Computed values

When a neutral Sn vacancy (site 1 of 3) in SnSi3 (space group P3m1) (36-atom cell) is calculated with SOGGA11, the electronic density of states near the Fermi level (within about 0.4 eV) is 0.229 states/eV per atom.

We ran DFT (LDA) on the manganese boride MnB$_{4}$ (space group Pnnm) and found that its magnetic moment per atom is 0.1 Bohr magnetons per atom.